MgSrSe<sub>2</sub> [P4/mmm]; LDA (remark: doubtful: the cell and its end members may not have kept one structure); mixing energy relative to MgSe and SrSe in the Fm-3m structure 155.9 meV atom⁻¹